Simulation summary

compound & space group & case & theory & remark & result \\
\hline
pristine CoSi$_{2}$(111) terminated by a complete Si–Co–Si triple layer & - & O atom (bonded to C; one of 7 alike) of intact adsorbed Co2(CO)8, coverage = 0.91/nm2 & PBEsol ΔSCF on r²SCAN+rVV10 geometries & not checked against measurements; at best metastable, as a reacted form is lower; a charge-transfer final state, so the main line may lie higher & ΔE$_{B}$(O 1s) + Φ(adsorbate-free surface), relative to the average over 6 O bonded to C in gaseous Co$_{2}$(CO)$_{8}$ -1.71 eV \\
indium monoarsenide & - & interstitial magnesium (Mg$_{\mathrm{i}}$), defect charge of +2 & HSE06 (partly with r²SCAN force constants) + T-matrix & not checked against measurements; the defect's scattering is probably a little low; a charged defect's resonance can depend on the cell's size & lowest resonant phonon-scattering frequency, sharp or broad, from the scattering phase shifts 2.4 THz \\
reactant complex of the gas-phase oxidative addition Rh(EtCp) + PH3 → RhH(EtCp)(PH2) & - & multiplicity = 3 & PBE0-D3(BJ)//ωB97X-D3(BJ) & not checked against measurements & relative enthalpy at 298 K (vs. separated reactants) -163.0 kJ/mol \\
Ga3AlP4 & P-43m & K on Al's site, an ordered alloy & DD-RSH-CAM & - & (-1/-2) CTL above the VBM 1.31 eV; (-1/-2) CTL below the CBM 1.06 eV \\
bixbyite In2O3 & Ia-3 & Ge on In's site next to Mg on In's site, charge 0, on the In site with 6 O at 2.18 Å and the In site with 6 O at 2.13 to 2.23 Å, atom: O with 1 Ge at 1.91 Å, 2 In at 2.17 to 2.23 Å and 1 Mg at 2.38 Å, 1.9 Å from the defect & PBEsol ΔSCF on r²SCAN geometries & such values missed their lab check & ΔE$_{B}$(O 1s) relative to the perfect crystal -0.02 eV \\
bare β-Ga2O3(010) & - & surface O atom (bonded to H and 2 Ga; 0.1 Å below the adsorbate-free surface's top heavy atom) beside the adsorbed product of the step H2 → H* + H* (H2 dissociates at a bond to H), coverage 0.73 per nm² & HSE06 ΔSCF on r²SCAN+rVV10 geometries & its lab check passed, but had no case like this; the surface is metastable, as it has a lower form; the product may have lower forms & O 1s core-level binding energy (CLBE, from the surface's pre-adsorption vacuum level, aligned to one measured peak) 538.12 eV; O 1s core-level shift with respect to the substrate line 1.83 eV \\
reaction Ta((CH3)3CN)* → Ta* + (CH3)3CN* on Al-terminated Al3Ta(110) precovered with 17.2 Al per nm² & - & 1.4 nm² of surface per periodic cell & harmonic transition-state theory on r²SCAN+rVV10//rev-vdW-DF2 & the same calculation in rev-vdW-DF2 missed its lab check on clean surfaces' barriers; the surface itself rearranges; an adsorbed state may be short-lived; the barrier may be far too high, as the path may not begin at the reactant's lowest pose; a lower path, on which other bonds change too, may exist; only an estimate, as no saddle converged & common logarithm of the rate constant of the back reaction in s⁻¹ per site, at 300 °C and unit coverages -4.6 \\
hydroxylated monoclinic ZrO2(-111), with 4.5 bridging OH per nm² & - & S atom (in OS; bonded to O, and to 2 O of the surface) of reacted SOCl2 (split into OS (on O and Zr), HCl (with H from the slab, on Zr) and Cl (on Zr)), coverage 0.75 per nm² & PBEsol ΔSCF on r²SCAN+rVV10 geometries & its lab check passed, but had no case like this; other products may be lower & S 2p3/2 core-level binding energy (CLBE, from the surface's pre-adsorption vacuum level, aligned to one measured peak) 171.91 eV \\
AlN(10$\bar{1}$0) with coadsorbed NH$_{2}$ and H, one on each first-layer Al and N atom, respectively & - & N atom (in C2H8AlN2; bonded to 2 H and N; accepting an H bond from N) of the adsorbed product of the step N-AlEt2* + N2H4 → N-AlEt(NHNH2)* + C2H6 (earlier: AlEt3 monomer binds at N-H and loses Et as C2H6), coverage = 1.08/nm2 & r²SCAN ΔSCF on r²SCAN+rVV10 geometries & its lab check passed, but had no case like this; the product may have lower forms & N 1s core-level binding energy (CLBE, from the surface's pre-adsorption vacuum level, aligned to one measured peak) 404.06 eV; N 1s core-level shift with respect to the substrate line 3.20 eV; initial-state component of the N 1s binding energy shift with respect to the substrate line 1.60 eV; N 1s XPS shift due to final-state effects, measured from the substrate's own peak 1.60 eV \\
WN & Pm-3m & interstitial Br, most stable site, Br takes a site of N and pushes that atom out, Br next to 3 W and 7 N, host N/W displaced off the lattice sites, Br taken from HBr with release of H2 & PBEsol on rescaled r²SCAN geometries & not checked against measurements; the lowest interstitial has a host atom off its site, which may take a high barrier to reach; in the undisturbed crystal it would dissolve less, bind to vacancies much more strongly and perhaps move faster; the small cell strains the interstitial, raising its energy & solution energy without ZPE correction 5.39 eV; solution energy including r2SCAN zero-point energy 5.40 eV \\
orthorhombic titanium monosilicide & Pnma, no. 62 & osmium dopant on a silicon site (Os$_{\mathrm{Si}}$), element-rich limits at μ$_{i}$ = μ$_{i}$(pure element) or where a vacancy formation energy reaches zero, other compounds neglected & PBEsol on r²SCAN geometries & not checked against measurements & dissolution energy of Os from bulk Os (Ti-rich) 0.32 eV; dissolution energy of Os from bulk Os (Si-rich) 2.03 eV \\
HfO2 & Pca21 & Si on Hf's site next to Zr on Hf's site, charge +1, spin 1/2, about C1 symmetry, nucleus: Hf with 7 O at 2.05 to 2.32 Å, 3.54 Å from the atom with the most spin & PBEsol on HSE06 geometries & the electron may be partly the host's own & spin-up minus spin-down electron count in the atom's Voronoi cell -0.001 electrons \\
diffusion of the substitutional Si–Ni-vacancy pair along the Σ3 (111)[1$\bar{1}$0] STGB of CsCl-type NiAl & - & - & RPBE & not checked against measurements; a path might leave an antisite behind; the defect's lowest form includes an antisite, and might come apart; a lower path may exist & migration barrier along the easiest direction, referenced to bulk -0.17 eV; migration barrier in the easiest direction minus the bulk's, plus the segregation energy -1.41 eV \\
aqueous Si(SiH$_{3}$)$_{2}$F-SiH$_{3}$ + H$_{3}$O⁺ reaction (acid hydrolysis of the Si–Si bond in a cluster model of silicon) & - & +3 explicit H2O, 1 M etchant, associative route, 2nd alternative to the lowest route found & r²SCAN-D4/SMD//B3LYP-D4 & this method missed its lab check; probably too high, as the hydronium must stay beside the bond & maximum Gibbs energy rise from the reactants or any minimum to a later transition state at 25 °C 165.6 kJ/mol \\
cluster of 5 Pt atoms on a single layer of 1T-PtSe$_{2}$ & - & most stable 3D or vertical isomer & r²SCAN+rVV10 & - & d$_{min}$(Pt-Pt) in the cluster 2.53 Å; nearest-neighbour distance to surface Se 2.32 Å; net Bader charge of the cluster -0.26 e; m$_{s}$ of the cluster (Hirshfeld, net) 1.8 Bohr magnetons; cluster adhesion energy referenced to the unrelaxed gas-phase cluster in its supported shape (positive means bound) 6.25 eV \\
OH-covered Al-terminated Ni$_{2}$Al$_{3}$(10$\bar{1}$1) & - & 1.21 nm² of surface per periodic cell & RPBE//rev-vdW-DF2 & not checked against measurements; the surface itself rearranges & integral formation energy per adsorbate at 8.3 nm⁻², H$_{2}$O(g)/H$_{2}$(g) references -1.25 eV; integral formation energy per adsorbate at 12.4 nm⁻², H$_{2}$O(g)/H$_{2}$(g) references -1.16 eV \\
Cl_O in low-density a-InGaZnO$_{4}$ (5.53 g/cm³) & - & charge +1, as a chloride ion, with Cl bonded to In at 2.49 Å, Zn at 2.74 Å & r2SCAN & a learned potential made the glass & highest harmonic LVM wavenumber of the defect in a rigid host 262 cm^-1; Bader partial charge on that chlorine -0.69 e \\
shorted FeCAP made of (111)-oriented Pca21 HfO$_{2}$ and Ru(0001) electrodes & - & 6 cation planes thick, hcp Ru strained to fit the film, abrupt single-domain model, polarization counted from cubic fluorite, with 1/2 O removed and 1/2 N added for each outermost cation at its top interface, polarized toward the top interface & TASK on r²SCAN+rVV10 geometries & not checked against measurements & out-of-plane electric field in the film (negative when opposite to the polarization) -1.0 MV/cm \\
non-crystalline WO$_{3}$ & - & reaction W-O + HCl → W-Cl + H-O of one molecule with one W-O bond, average of 3 typical bonds & PBE0-D3(BJ) on r²SCAN+rVV10 geometries & barely checked against measurements; a learned potential made the glass; its cells are open ones, with large voids; probably about 0.2 eV too low, to judge by coupled cluster on molecules; the search is unsure in glasses with a metal; at some sites the attacked bond doesn't fully break & TS energy (relative to the isolated molecule and bare glass) 0.63 eV \\
magnesium monoxide & - & lithium–lithium complex (Li$_{\mathrm{Mg}}$–Li$_{\mathrm{Mg}}$), charge -1, spin 1/2, about C2v symmetry, nucleus: O with 6 Mg at 2.10 to 2.17 Å, 2.78 Å from the atom with the most spin & DD-PBE0 on HSE06 geometries & HSE06, which gave the structure, may spread the hole too far & ¹⁷O A$_{iso}$ -14.2 MHz; ¹⁷O anisotropic hfi parameter (A∥ − a)/2 -15.5 MHz; electric quadrupole interaction constant eQV_zz/h of O-17 -1.96 MHz; spin-up minus spin-down electron count in the atom's Voronoi cell 0.088 electrons \\
amorphous Ga-Zn oxide (Ga:Zn = 2:1) & - & Ga atom (bonded to 5 O; 3.87 Å from the defect) at an O vacancy holding one H (charge -1; as H on metal; the missing O was bonded to 2 Ga and 1 Zn; nearest metals Ga at 1.6 Å, Zn at 1.8 Å, Ga at 3.1 Å, Zn at 3.4 Å and Ga at 3.5 Å) & HSE06 on r²SCAN geometries & such values missed their lab check; a learned potential made the glass; metals trap two of the electrons & C_Q (e²qQ/h) of ⁷¹Ga -13.6 MHz \\
Si(111), with one H on each top Si atom, after 7.8 exchanges per nm² of H for Br & - & one impact of a neutral 25 eV Ar atom, incident along the normal, aimed at a point 0.1 Å from the highest Si atom, on a line that passes 0.10 Å from Br 2.2 Å above the top and 0.10 Å from Si at the top, slab at 0 K & RPBE on r²SCAN geometries & not checked against measurements; one trajectory, not a mean & total-energy difference, final state (relaxed slab, departed species at rest) minus initial state (undisturbed slab, free projectile) 6.12 eV \\
H-covered 4H-SiC(0001) face (H:Si = 1:1 in the top layer) after 3.1 H per nm² are replaced by Cl & - & simulation cell with a 0.98 nm² cross-section parallel to the surface & RPBE//r²SCAN+rVV10 & on the hexagonally stacked one of this polytype's two terraces; r2SCAN+rVV10 missed its lab check on level shifts & vacuum level offset between the modified and unmodified surfaces (modified minus unmodified), referenced to the bulk-like region of the slab 0.39 eV \\
reaction of NbF$_{5}$ with CH$_{3}$SH to form Nb(CH$_{3}$S)F$_{4}$ and HF in the gas phase & - & - & ωB97M-V//ωB97X-D3(BJ) & this method missed its lab check on activation energies; the saddle lies below the separated products & enthalpy of activation at 298 K (singlet pathway, from separated reactants) 34.2 kJ/mol \\